Simulation summary

Task: estimate the GGA-PBEsol result for Zn$_{4}$Bi$_{2}$S [P4/mmm, no. 123].
Answer: atomic volume 24.0 Å3/atom

Task: estimate the rigid-ion Morse (force field) result for Ba2TiSnO6 [P4mm] (+0.5% biaxial strain in the (001) plane) (remark: doubtful).
Answer: strain-induced change in total energy 0.538 meV atom⁻¹ and average in-plane stress (tensile positive) 1.270 GPa